{"compound": "In3AlP2Sb2", "space_group": "Amm2, No. 38", "method": "PBEsol+D3(BJ)", "remark": "doubtful: it includes the strain energy of another functional's geometry", "configurational energy (Cmm2 ordering taken as zero) [meV/atom]": 5.520}
{"compound": "Li3NbS2Se2", "space_group": "Cc", "system": "Cc order with 53% unlike pairs", "method": "DFT (r2SCAN)", "remark": "doubtful: a label or description may not fit the structure that was computed", "configurational energy (Cmm2 ordering taken as zero) [meV/atom]": 1.015}
{"compound": "InGa3P2Sb2", "space_group": "Cmm2, No. 35", "system": "P1 ordering", "method": "TM", "remark": "doubtful: it includes the strain energy of another functional's geometry", "configurational energy (Cmm2 ordering taken as zero) [meV/atom]": 0.004}
{"compound": "Ga2In2P3As", "space_group": "I-4m2, No. 119", "method": "optB88-vdW", "remark": "doubtful: it includes the strain energy of another functional's geometry", "configurational energy (Cmm2 ordering taken as zero) [meV/atom]": 12.25}